crystal, theory, remark, result
surface reaction MoO2(NH)Cl(ads) → MoO2(HCl)N(ads) on Mo/N-terminated β-Mo2N(001), harmonic transition-state theory on rev-vdW-DF2, this method missed its lab check on barriers, log10(k_rev/s⁻¹) at 300 °C 12.0
the reaction MoF6* + B* → MoF5* + BF* on Mo(321), harmonic transition-state theory on optB88-vdW//rev-vdW-DF2, "the same calculation in rev-vdW-DF2 missed its lab check on barriers; only an estimate, as no saddle converged; a reactant or product has no intact minimum", "log10 of the reverse rate constant in s⁻¹ at 300 °C, per site at unit coverages -13.7"
reaction BC* → B* + C* on Si-terminated C54-TiSi2(111), harmonic transition-state theory on optB88-vdW//rev-vdW-DF2, the same calculation in rev-vdW-DF2 missed its lab check on barriers; the surface itself rearranges; the saddle has no imaginary mode on a rigid slab, "log10 of the reverse rate constant in s⁻¹ at 300 °C, per site at unit coverages 1.7"
hexagonal MoSi2(10-11) surface reaction H2O(ad) + Br(ad) → HBr(ad) + OH(ad) (Si termination), harmonic transition-state theory on rev-vdW-DF2, this method missed its lab check on barriers, "log10 of the reverse rate constant in s⁻¹ at 300 °C, per site at unit coverages 10.7"